crystal  symmetry  theory  result
indium manganite  P6_3cm  r2SCAN+U  electron density of states mass 0.63 m_e; effective density of conduction states at 300 K 1.2e+19 per cm³; distance to the next conduction band of its spin 0.00 eV; distance to the conduction bottom of the other spin 0.61 eV; hole mass 7.8 m_e; hole density of states mass 8.4 m_e
ordered Mg3In0.5Ga1.5  P2_1/m  r2SCAN meta-GGA  electrons per atom (filled shells, Ga 4p) 3.0; band centre from the Fermi level (filled shells, Ga 4p) -2.90 eV
Y2AgSi2  C2/m  r2SCAN meta-GGA  volume 20.8 Å³/atom
CrB-type YCo  Cmcm  r2SCAN meta-GGA  nearest neighbours (Co–Co) 2.24 Å; nearest neighbours (Y–Co) 2.90 Å
PuIBrCl  Imm2  r2SCAN+rVV10  field gradient Vzz (I) -18.3 ×10²¹ V/m²; field gradient's asymmetry (I) 0.05; quadrupole coupling size (I) 304 MHz; highest NQR line (I) 91.2 MHz; field gradient Vzz (Br) -11.2 ×10²¹ V/m²; field gradient's asymmetry (Br) 0.43
Gd(SH)2Br  P2_1/m  r2SCAN+rVV10  Curie temperature 1.8 K; mean field temperature 4.8 K; Curie Weiss temperature 4.8 K; magnon bandwidth 0.81 meV
CsAuAl2Br8  R-3  r2SCAN with spin–orbit coupling  valence spin splitting 0.00 meV; valence spin splitting coefficient α 0.00 eV Å; conduction spin splitting 0.00 meV; conduction spin splitting coefficient α 0.00 eV Å
Ca5NbN4F2  Amm2  r2SCAN meta-GGA  gap slope with pressure 18.0 meV/GPa; theoretical gap slope with log volume -1.28 eV; theoretical least direct gap slope with log volume 2.07 eV; log moment slope with log volume 0.00; hydrostatic bulk modulus 70.9 GPa